- TaNb2Ru (#216): r2SCAN σ_abs/V for a small spherical nanoparticle in water at λ = 400–700 nm 10 μm²/μm³, σ_abs/V for a small spherical nanoparticle in water at λ = 700–1350 nm 2.7 μm²/μm³